Calculated properties

MgV5Ru6 in Immm
functional: r2SCAN meta-GGA
cell volume per atom: 13 A^3/atom